DFT results

MS-PBEl run on rhombohedral ordered In0.375Ga0.625P0.75As0.25 (R3m), neutral indium vacancy (V_In) (site 2 of 3), 48-atom simulation cell finished: maximum site-projected spin moment = 0.315 Bohr magnetons
DFT-r2SCAN run on Pd6Ga8Al (R-3), (10-11) surface, 11.7 Å film finished: average nearest-neighbor distance = 2.500 Å, geometric slab thickness excluding atomic radii = 10.32 Å, minimum distance between any two atoms = 2.450 Å
DFT (LDA) run on YCuAl (P-62m), neutral Cu vacancy (next to 3 Al and 6 Y), 27-atom cell, from the pure elements (remark: doubtful: it includes the strain energy of another functional's geometry) finished: formation energy = 1.18 eV
HSE12s run on cubic Co1 In1 Ni1 Zr1 (F-43m) finished: V/N = 15.9 Å³ per atom
DFT-PBEsol run on cubic O6 Ru1 Sr2 Ti1 (Fm-3m) (remark: doubtful: two programs disagree under PBEsol) finished: net spin moment = 0.19 Bohr magnetons per atom
BLYP run on modified-fluorite ruthenium oxide, substitutional rhodium on the ruthenium site (Rh_Ru), site fraction 1/8 finished: D(E) averaged from about 0.4 eV below to about 0.4 eV above E_F = 0.505 states/eV per atom
DFT-HSE06 run on zinc-blende MgSe (F-43m) finished: computed widest band gap in the vicinity of the Fermi level = 3.604 eV, computed HOMO-LUMO gap = 3.604 eV; vs observed: band gap = 4.0 eV (zincblende)
r2SCAN+SOC run on D0a NbPt3 (100), d_slab = 6.8 Å finished: D(E) averaged from about 0.2 eV below to about 0.2 eV above E_F = 0.461 states/eV per atom
HISS run on V2HfTa2C5 (R3m), B substituting for C (next to 3 Hf and 3 Ta), 1 in 20 finished: D(E) averaged from about 0.4 eV below to about 0.4 eV above E_F = 0.207 states/eV per atom
DFT-HSE06 run on monoclinic As1 Ba2 Sb1 Zn1 (P21/m) finished: computed minimum direct energy gap = 0.942 eV
DFT-r2SCAN run on rhombohedral C1 Hf8 N4 (R-3m) finished: D(E) averaged from about 0.4 eV below to about 0.4 eV above E_F = 0.419 states/eV per atom
DFT-PBEsol run on monoclinic Bi1 Cd4 Na4 P2 Sb1 (Pm) finished: B_0 = 41 GPa
rVV10 run on orthorhombic K1 Rb1 S1 (110) (Pnma), d_slab = 10.6 Å finished: ionization potential = 3.22 eV
HISS run on orthorhombic Ca3 In1 N3 (001) (Cmcm), d_slab = 12.5 Å finished: electron affinity (EA) = 2.71 eV
r2SCAN+D3(BJ) run on tetragonal In1 Nb1 Zr2 (110) (P4/mmm), d_slab = 7.5 Å finished: computed E_g = 0.00 eV
DFT-r2SCAN run on tetragonal Au2 Pd5 V1 (100) (I4/mmm), d_slab = 5.9 Å finished: net spin moment = 0.15 Bohr magnetons per atom
SOGGA run on In2 Rh2 Sn1, (10-10) slab, thickness: approx. 8 Å, indexing: ordered cell, substitution: Ga for outermost In finished: work function φ = 4.53 eV
r2SCAN+D3(BJ) run on hexagonal HfN (hafnium mononitride) (P63/mmc) (remark: doubtful: it includes the strain energy of another functional's geometry) finished: formation energy from the elements = -1.94 eV/atom; vs observed: HfN (Fm-3m): formation enthalpy = -368.84 kJ/mol (298 K)
DFT (LDA) run on orthorhombic Ni3B (trinickel boride) (Cmcm), substitutional zinc on the nickel site (Zn_Ni) (14-fold site), site fraction 1/18 finished: D(E) averaged from about 0.4 eV below to about 0.4 eV above E_F = 0.765 states/eV per atom
DFT-PBEsol run on Zr3CoNiSi3 (Amm2) finished: D(E) averaged from about 0.4 eV below to about 0.4 eV above E_F = 0.712 states/eV per atom
DFT-PBEsol run on hexagonal Cu3 Mg3 Y1 (0001) (P63/m), d_slab = 8.7 Å finished: work function φ = 3.70 eV
PET-OMat-S (machine-learned potential) run on orthorhombic Ag2 Au6 Ge1 (010) (Cmmm), d_slab = 21.1 Å finished: specific surface energy = 0.81 J m-2
mBEEF run on orthorhombic H1 N1 Sr1 (001) (Cmcm), d_slab = 8.1 Å finished: computed E_g = 1.43 eV
DFT-PBEsol run on hexagonal Cu1 La3 S7 Si1 (P63), substitutional bismuth on the silicon site (Bi_Si), site fraction 1/4 finished: total spin moment per cell = 0.992 Bohr magnetons, maximum site-projected spin moment = 0.165 Bohr magnetons
DFT-r2SCAN run on Heusler MnCo2Si, substitutional calcium on the cobalt site (Ca_Co), site fraction 1/16 finished: cell parameter a = 5.663 Å, average distance from the dopant site to its 8 nearest neighbors = 2.589 Å, relative change in mean atomic volume = 4.321 %
DFT-PBEsol run on trigonal Ba1 O6 Os1 Pb1 (P312), neutral oxygen interstitial (O_i), 27-atom cell, μ_i = μ_i(pure element) (remark: doubtful) finished: formation energy = 0.63 eV
DFT-PBEsol run on CsCl-type RhIn (Pm-3m), Ti substituting for Rh, 1 in 16 finished: D(E) averaged from about 0.4 eV below to about 0.4 eV above E_F = 0.526 states/eV per atom, degree of spin polarisation around E_F = 7.47 %, total spin moment per cell = 1.398 Bohr magnetons, maximum site-projected spin moment = 0.925 Bohr magnetons
DFT-HSE06 run on monoclinic ordered Sc0.5Al0.5N (Pm), neutral aluminum vacancy (V_Al) (site 1 of 4), 32-atom simulation cell (remark: doubtful) finished: computed widest band gap in the vicinity of the Fermi level = 1.510 eV, computed HOMO-LUMO gap = 1.510 eV, total spin moment per cell = 1 Bohr magnetons
DFT (LDA) run on Mg2Ga (R32), neutral Mg vacancy (next to 6 Ga and 6 Mg), 24-atom cell finished: D(E) averaged from about 0.4 eV below to about 0.4 eV above E_F = 0.385 states/eV per atom
DFT (LDA) run on monoclinic O4 Ru1 Ti1 (001) (P21/c), d_slab = 9.7 Å finished: work function φ = 6.02 eV
DFT-HSE06 run on monoclinic As3 Ga6 P2 Sb1 (Cm) finished: computed E_g = 1.11 eV
N12-SX run on GaNbO4 (I-4) finished: computed widest band gap in the vicinity of the Fermi level = 6.908 eV, computed HOMO-LUMO gap = 6.908 eV